First-principles data

Calculations on a free-standing (112) film of 8 cation layers cut from tetragonal (P42/nmc) Hf0.5Zr0.5O2 (indexed on a 3.6 × 3.6 × 5.2 Å cell, Hf and Zr in alternate planes, with 3 × (O replaced by NH) on each face per 37 Å² cell) with r²SCAN+rVV10 (remark: not checked against measurements) yield an effective coordination number in cation layer 1 (counted from the surface, mean of both faces) of 5.4, an effective coordination number in cation layer 2 (counted from the surface, mean of both faces) of 6.3, an effective coordination number in cation layer 3 (counted from the surface, mean of both faces) of 6.8 and an effective coordination number in cation layer 4 (counted from the surface, mean of both faces) of 6.6.
With r²SCAN+rVV10, we obtain for a free-standing ZrO2 slab (parent phase: tetragonal P42/nmc, orientation: (001), cation layers: 6) (top and bottom surfaces each with 1 × (3 O removed, 2 N put in their place) per 26 Å² in-plane cell, indices in the 3.6 × 3.6 × 5.2 Å basis) (remark: not checked against measurements; it may have no barrier to the lower form; only metastable) an effective coordination number in cation layer 1 (counted from the surface, mean of both faces) of 4.2, an effective coordination number in cation layer 2 (counted from the surface, mean of both faces) of 6.7 and an effective coordination number in cation layer 3 (counted from the surface, mean of both faces) of 6.7.
Calculations on an unsupported 5-cation-layer HfO2 (001) slab cleaved from the monoclinic P21/c phase (clean surface) with r²SCAN+rVV10 (remark: not checked against measurements) yield an effective coordination number in cation layer 1 (counted from the surface, mean of both faces) of 4.9, an effective coordination number in cation layer 2 (counted from the surface, mean of both faces) of 6.3 and an effective coordination number in cation layer 3 (counted from the surface, mean of both faces) of 6.5.
With r²SCAN+rVV10, we obtain for a free-standing (010) film of 10 cation layers cut from β (C2/m) Ga2O3 (indexed on a 12.2 × 3.0 × 5.8 Å cell, with 7 HF taken up on each face per 69 Å² cell) (remark: not checked against measurements) an effective coordination number in cation layer 1 (counted from the surface, mean of both faces) of 5.5, an effective coordination number in cation layer 2 (counted from the surface, mean of both faces) of 4.9, an effective coordination number in cation layer 3 (counted from the surface, mean of both faces) of 4.9, an effective coordination number in cation layer 4 (counted from the surface, mean of both faces) of 4.9 and an effective coordination number in cation layer 5 (counted from the surface, mean of both faces) of 4.9.